First-principles data

Within LAK ΔSCF on r2SCAN geometries, an O atom (of a hydroxyl; neighbours Zn at 2.03 Å (which has 3 O), In at 2.26 Å (5 O), In at 2.27 Å (6 O); H at 0.987 Å; 0.99 Å from the defect) at an O vacancy holding two H (charge +2; as one H on metal and a hydroxyl; the missing O was bonded to 3 In and 1 Zn; nearest metals In at 1.8 Å, Zn at 2.0 Å, In at 2.4 Å, In at 2.6 Å and Ga at 3.5 Å) in amorphous form of InGaZnO4 (remark: a learned potential made the glass; includes a lasting rearrangement of the glass; without the cell's charged background, about 0.2 eV higher per unit of positive charge) is found to have an O 1s core-level shift (CLS) from the mean O binding energy in the pristine film of 2.04 eV. Cl_O in amorphous In-Ga-Zn-O (In:Ga:Zn = 4:1:1) (oxygen position formerly bound to zinc (1.96 Å) and indium (2.09, 2.14, 2.20 Å), electron chemical potential at the CBM, atomic references ½Cl2 and ½O2) was studied in DFT-r2SCAN (remark: a learned potential made the glass; not checked against measurements; one site in one model; the ion has left its site, so it's more like an interstitial near a neutral vacancy; includes a lasting rearrangement of the glass), where its formation energy of the defect in the -1 charge state equals 3.98 eV. the gas-phase ligand exchange In(CH3)3 + SiH(CH3)3 → InH(CH3)2 + Si(CH3)4 was studied in CCSD(T)//ωB97X-D3(BJ) (remark: not checked against measurements), where its H(products) − H(reactants) at 298 K equals -20.9 kJ mol⁻¹. The H_i–Mg_Si complex in β-Si3N4 (charge 0, Cs symmetry, local vibrational mode: the 2nd highest of 3 found about its light atoms, a bend or wag of H across its bond to N) was studied in DFT-r2SCAN (remark: may lie within the host's longitudinal optical band), where its harmonic ¹⁴N → ¹⁵N isotope shift for an N atom 1.03 Å from the defect H atom equals -6.5 cm⁻¹. The reaction Ru(C6H6)(chd·H)* + H2 → Ru(chd·H)(H2)* + C6H6 (with further changes of bonds) on methylated amorphous SiO2 (a model of SiOCH), with 2.8 Si-CH3 and 1.4 OH per nm², carrying the product of O-H* + Ru(C6H6)(chd) → O-Ru(C6H6)(chd·H)* (in-plane cell area 1.45 nm², pressure of the gas 10 Pa) was studied in transition-state theory on HSE06-D3(BJ)//r2SCAN+rVV10 (remark: not checked against measurements; a lower path may exist; one patch of a glass that a learned potential made; other bonds change too; the slab may have a lower form), where its log10 of the back-reaction rate constant in s⁻¹ at 250 °C equals 8.9. Ga_In in ZB InP (1 × 10²⁰ neutral defects per cubic centimeter) was studied in PBEsol (partly with r2SCAN force constants) + T-matrix and Boltzmann transport (remark: the same calculation in r2SCAN missed its lab check), where its average rate of phonon scattering by defects at 0.5 THz equals 0.018 ns⁻¹, its average rate of phonon scattering by defects at 1 THz equals 0.47 ns⁻¹, its average rate of phonon scattering by defects at 1.5 THz equals 5.6 ns⁻¹, its average rate of phonon scattering by defects at 2 THz equals 31 ns⁻¹ and its average rate of phonon scattering by defects at 3 THz equals 23 ns⁻¹. the surface reaction WOCl4(ads) + B(ads) → WOCl3(ads) + BCl(ads) on W(110) was studied in harmonic transition-state theory on r2SCAN+rVV10//rev-vdW-DF2 (remark: the same calculation in rev-vdW-DF2 missed its lab check on barriers; the barrier may be far too high, as the path may not begin at the reactant's lowest pose), where its common logarithm of the rate constant of the forward reaction in s⁻¹ per site, at 200 °C and unit coverages equals 5.0, its common logarithm of the rate constant of the forward reaction in s⁻¹ per site, at 300 °C and unit coverages equals 6.4, its common logarithm of the rate constant of the forward reaction in s⁻¹ per site, at 400 °C and unit coverages equals 7.3 and its log10 of the backward rate constant in site⁻¹ s⁻¹ at 300 °C and unit coverages equals 1.1. Within r2SCAN+rVV10, the reaction AsH3(g) → AsH2* + H* (dissociative adsorption) at the two atoms of one dimer (bare Ge and bare Ge) on Cl/Ge(001)-(2×1), Cl-covered everywhere but the reaction site (2.56 nm² slab cell) is found to have a d(As-Ge) of the new bond, product of 2.43 Å and a d(H-Ge) of the new bond, product of 1.53 Å. gaseous AlMe2(NH3)⁻ (singlet, anion of: amminedimethylaluminium) was studied in ωB97X-D3(BJ), where its ZPE equals 2.901 eV. H adatom on free-standing monolayer InSe was studied in DFT-HSE06 (remark: the same atoms are lower as another defect; such values missed their lab check), where its (+/0) donor level above the valence band equals 1.77 eV, its (+/0) donor level below the conduction band equals 0.49 eV, its Fermi-level position of the +1/0 charge-state transition, with the vacuum level as zero equals -4.66 eV, its (0/−) acceptor level above the valence band equals 1.84 eV, its (0/−) acceptor level below the conduction band equals 0.42 eV and its Fermi-level position of the 0/-1 charge-state transition, with the vacuum level as zero equals -4.59 eV. the gas-phase reaction between VOCl3 and SiH2 yielding the insertion product VO(SiH2Cl)Cl2 was studied in PW6B95-D3(BJ)//ωB97X-D3(BJ) (remark: the same calculation in ωB97M-V missed its lab check on activation energies), where its activation enthalpy at 298 K relative to the separated reactants on the singlet surface equals -36.6 kJ mol⁻¹. The Li_i–Va_Si complex in diamond cubic Si (Fd-3m, #227) (spin state with total moment 3 μB for defect charge 0 and 2 μB for defect charge -1) was studied in HSE06 + one-dimensional multiphonon theory (remark: the spin is unsure; the carrier changes its orbital on the way; from an extrapolated curve; such values missed their lab check badly, and real capture can be far faster), where its electron capture cross-section σn at room temperature via direct multiphonon emission, defect charge q = 0 before capture equals 1.8e-16 cm², its electron capture cross-section σn at 150 K via direct multiphonon emission, defect charge q = 0 before capture equals 4.5e-17 cm², its electron capture cross-section σn at 450 K via direct multiphonon emission, defect charge q = 0 before capture equals 3.2e-16 cm², its direct multiphonon rate coefficient for electron capture at room temperature into the defect with initial charge q = 0 equals 3.8e-09 cm³/s and its local Arrhenius activation energy of the electron-capture cross-section σn at about 300 K, trap charge 0 before capture equals 0.04 eV.